Simulation summary

- α-cristobalite SiO2(101) terminated by 4.9 non-geminal single silanol groups per nm², reaction O-H* + AlMe2(OiPr) → O-AlMe(OiPr)* + CH4 (first ligand exchange), 1.63 nm² cell: ωB97M-V//r2SCAN+rVV10 with a CCSD(T) cluster correction (remark: not checked against measurements) ΔE_ads before reaction (negative if bound) -1.58 eV, reaction energy after desorption of the gaseous product, relative to the separated reactants -3.21 eV, energy change from separated reactants to products still adsorbed on the surface -3.38 eV, product desorption energy 0.17 eV
- zinc-blende GeSi, Zn_i defect, ordered model, neutral, 1e20 defects/cm³: HSE06 (partly with r2SCAN force constants) + T-matrix and Boltzmann transport (remark: the same calculation in r2SCAN missed its lab check; from a small supercell, whose images affect the defect strongly; the real, disordered material conducts heat much less well) average inverse relaxation time for phonon-defect scattering at 0.5 THz (force-constant change ΔK only) 0.0093 ns⁻¹, average inverse relaxation time for phonon-defect scattering at 1 THz (force-constant change ΔK only) 0.15 ns⁻¹, average inverse relaxation time for phonon-defect scattering at 1.5 THz (force-constant change ΔK only) 0.83 ns⁻¹, average inverse relaxation time for phonon-defect scattering at 2 THz (force-constant change ΔK only) 4.4 ns⁻¹, average inverse relaxation time for phonon-defect scattering at 3 THz (force-constant change ΔK only) 42 ns⁻¹, average inverse relaxation time for phonon-defect scattering at 4 THz (force-constant change ΔK only) 32 ns⁻¹
- vacuum-separated ZrO2 (-101) slab containing 8 cation layers and constructed from the monoclinic structure (space group P21/c), in-plane lattice relaxed, with areas as cut, bare: r2SCAN+rVV10 (remark: not checked against measurements) abs. IP polar displacement, cations vs. anions, film center 0.036 Å, absolute value of the out-of-plane polar displacement u_OOP (cations relative to anions, slab centre) 0.000 Å
- *CH3C(O)O → *CH2C(O)O + *H over Cu(111): rev-vdW-DF2 dTS(C-H), breaking bond 1.78 Å, TS imaginary mode frequency with a frozen slab (absolute value) 779 cm⁻¹, transition-state net Bader charge of the adsorbate -0.95 e, ΔZPE‡ (forward) -0.20 eV
- *CH3CHC → *CH2CHC + *H over Rh(111): RPBE//rev-vdW-DF2 (remark: not checked against measurements) energy change of the surface reaction, each species adsorbed on its own 0.30 eV
- Si(001)-(2×1):Cl surface, apart from the reacting sites, reaction SiH2I2(g) → SiH2I* + I* (dissociative adsorption) at the two atoms of one dimer (bare Si and bare Si), 2.36 nm² cell: RPBE//r2SCAN+rVV10 (remark: r2SCAN+rVV10 missed its lab check on barriers) activation energy with respect to the adsorbed reactant 0.07 eV, transition state energy with respect to the isolated reactants -0.04 eV, backward reaction barrier 1.12 eV
- initially clean Al(111) after adsorption of 4.8 F atoms per nm², reaction HF(g) → F(surface) + 1/2 H2(g), 0.83 nm² cell: rev-vdW-DF2//r2SCAN+rVV10 (remark: r2SCAN+rVV10 missed its lab check; a rebuilt layer, which a real surface needn't reach) cumulative average reaction energy up to this coverage, starting from zero -1.67 eV
- gas-phase reaction RhCl(CO)2 → RhCl(CO) + CO: PBE0-D3(BJ) (remark: not checked against measurements; spin-orbit coupling is treated only roughly) enthalpy change for the reaction at 298 K 196.3 kJ mol⁻¹, molar reaction entropy at 298 K, 1 bar 142 J/(mol K)
- the gas-phase dissociative electron attachment e⁻ + Co(O)H → CoH + O⁻: CCSD(T)//ωB97X-D3(BJ) (remark: not checked against measurements; some of this molecule's thresholds have a large triples correction; spin-contaminated) thermochemical threshold at 0 K 2.89 eV
- cleavage of the Si–Si bond in the Si cluster model Si(SiH3)2(OH)-SiH3 by HF in water, 4 further explicit waters, etchant at 1 mol/L, associative path: B3LYP-D4/C-PCM (remark: this method missed its lab check) free energy difference at 25 °C between the two points that fix the ωB97M-V barrier (upper minus lower) 111.2 kJ mol⁻¹
- Hf0.5Zr0.5O2:Ti (Pca2₁, Ti on 6.25% of cation sites), clamped to the polar phase's (001) plane at 0% biaxial strain, in its own lowest orientation, one quasi-random Hf15Zr15Ti2O64 cell: r2SCAN+rVV10 average volume per cation 33.21 Å^3, half the trace of the in-plane stress tensor (tensile positive) 0.0 GPa
- nitrogen-deficient layered hexagonal AlN (no buckling allowed) with Be at a cation fraction of 6.25% compensated by vacancies at 2.08% of the nitrogen positions, stress-free, one quasi-random Al45Be3N47 cell: r2SCAN+rVV10 effective coordination number of Al 4.6, d_mean(Al), bond length 1.936 Å, effective coordination number of Be 3.3, d_mean(Be), bond length 1.797 Å, effective coordination number of N 4.6, d_mean(N), bond length 1.928 Å